tetragonal LiPt2Al(112) surface in I4/mmm by r²SCAN+rVV10 => work function 4.51 eV